{"compound": "TiMoN", "space_group": "Imma", "method": "DFT (r2SCAN)", "electron-phonon coupling constant λ": 0.684, "electrons' mean free path at 300 K [nm]": 2.793}
{"compound": "LiSrZnF6", "space_group": "No. 149", "system": "+1.5% biaxial strain in the (0001) plane, other dimensions held", "method": "MACE-MPA-0 (machine-learned potential)", "remark": "without LO-TO splitting", "highest zone-center phonon frequency [cm-1]": 393}